polar Pca2₁ phase of Hf$_{0.5}$Zr$_{0.5}$O$_{2}$ with 6.25 cat.% Ge, (001) film, +1% biaxial strain, one Hf$_{15}$Zr$_{15}$Ge$_{2}$O$_{64}$ SQS by r²SCAN+rVV10 -> Bader charge of Ge (average) 2.51 e, Bader charge of Hf (average) 2.73 e, Bader charge of Zr (average) 2.69 e, Bader charge of O (average) -1.35 e